Simulation summary

CaSeO₄ (Cmce, no. 64) | DFT-r2SCAN | highest mode slope 6.4 cm-1/GPa | highest mode Gruneisen parameter 0.47 | least Gruneisen parameter of modes from 50 cm-1 -1.2 | bulk modulus 68 GPa